Formula & Method & Remark & Minimum adatom–Al distance in the ground-state adsorption geometry [Å] & Elevation above the unadsorbed surface's outermost atom at the energetically lowest site [Å] & Magnitude of the Hirshfeld atomic spin population N↑ − N↓ of the adatom at the minimum-energy site [μB] \\
\hline
Nb adatom on Al(111) & r2SCAN+rVV10 & functionals disagree on its spin & 2.56 & 1.86 & 2.33 \\